Computed values

DFT-r2SCAN run on cubic Laves phase NdMg₂ finished: ΔHf = -0.13 eV/atom